First-principles data

Formula, Space group, System, Method, Remark, Result
LuCoBN, "P4/nmm, tetragonal", -, r2SCAN, -, ΔE_f -1.18 eV atom⁻¹
Cd₂HgZnTe₂SeS, "Pmm2, orthorhombic", -, r²SCAN+D3(BJ)+SOC, -, V/N 28.7 Å3/atom
BaTiMnP₂O, "Pmmm, orthorhombic", in the unit cell of BaTiMnAs₂O, r2SCAN, without LO-TO splitting, ω_max(Γ) 456 cm^-1
Zr₂RuN₃, "P3̄m1, trigonal", -, rev-vdW-DF2, -, "near-Fermi-level density of states (DOS, window half-width ≈ 0.2 eV) 0.357 states/eV per atom"
IrNiCuAl3, P4mm, -, AM05, -, calculated electronic band gap 0.00 eV
InAl₃PSb₃, "R3m, rhombohedral", -3% axial strain along [112̄0] at fixed cross-section, HSE06, without LO-TO splitting, ω_max(Γ) 436 cm^-1
La2Rh4NiPtB2, I4/mmm, -, HSE06, -, bulk modulus B_0 177 GPa
CrFeIr₂, "I4̄m2, tetragonal", -, HSE06, -, frequency of the lowest Γ-point optical mode (negative values denote imaginary frequencies) 110.1 cm^-1